Simulation summary

According to r2SCAN+D3(BJ), berndtite (SnS$_{2}$) [P$\bar{3}$m1] (+1% strain along the [1$\bar{1}$00] axis, no transverse cell relaxation) has a strain energy of 0.904 meV/atom and a σ (uniaxial, tension positive) of 1.341 GPa.
At the GGA-PBEsol level, SrTiO$_{3}$ [Imma] (-1% [100] uniaxial strain) shows a strain energy of 1.167 meV/atom and a σ (uniaxial, tension positive) of -2.864 GPa.